r2SCAN predicts that BeC₂ in P6/mmm has an E_f of 0.38 eV atom⁻¹.